DFT results

crystal & symmetry & case & theory & result \\
\hline
trigonal Fe5Ge (iron germanide) & No. 164 & - & WC & magnetization M 1.82 Bohr magnetons per atom \\
tetragonal ordered Hf0.75Zr0.25O2 & No. 115 & under biaxial strain of -0.75% in the (100) plane & DFT-PBEsol & calculated VBM–CBM gap 4.28 eV \\